First-principles data

[GGA-PBEsol] Hf₄CoNi₃Ge₄ [I-42m, No. 121]: atomic volume = 15.0 Å³/atom
[RPA@r2SCAN] V₂Al [Cmcm, No. 63]: E_form = -0.18 eV per atom